At the the study of a defect in HSE06 (in r2SCAN's lattice) level, an interstitial hydrogen atom (H_i) in Ba5Bi5O13 in C2 shows a formation energy of interstitial H⁺ at the valence-band top, from H2 gas, by HSE06 of -0.89 eV.
At the r2SCAN+rVV10 level, Pb4Zr3TeO13 in R3m shows a magnetic moment of 0.0 μB per atom.
At the DFT-r2SCAN level, the (110) surface of LiTa3O8 in C2/c shows a surface energy of 1.0 J/m².
According to DFT-HSE06, Y3Al3Cr2O12 in Ia-3d has a theoretical band gap of 5.0 eV.
At the the study of a defect (r2SCAN, along one configuration coordinate) level, a phosphorus atom occupying an oxygen lattice site (PO) in Y3ScO6 in Ia-3 shows a width of the defect's emission band at half its height, at 300 K of 0.60 eV and a defect's Huang-Rhys factor of 15.7.
According to GW (G₀W₀@r2SCAN), Be2PbGeP4 in I-4 (start: r²SCAN) has a theoretical band gap of 0.9 eV.
According to DFT-r2SCAN, the Ta2Cr2C3(10-17) surface in R-3m has an adsorption energy of whole H2O in r2SCAN of -0.76 eV.
At the DFT-r2SCAN level, ordered Ba0.75Sr0.25TiO3 in I4mm shows a depth of the self-trapped electron's level of 0.53 eV, an electron self-trapping energy of 0.01 eV and a self-trapping energy of an electron on a metal or metalloid of 0.01 eV.